Calculated properties

| crystal | space group | method | result |
|---|---|---|---|
| rhombohedral NaClF$_2$ | R-3m, #166 | r2SCAN meta-GGA | minimum optical phonon frequency ω$_{min}$ at the Γ point (imaginary modes negative) 146.4 1/cm; relative permittivity ε$_r$ (electronic contribution, averaged over directions) 2.235; zero-frequency electronic refractive index (directional average) 1.495; birefringence (n$_e$ − n$_o$) 0.345 |
| rhombohedral KNa$_4$Cl$_5$ | R-3m, #166 | r2SCAN meta-GGA | minimum optical phonon frequency ω$_{min}$ at the Γ point (imaginary modes negative) 56.32 1/cm |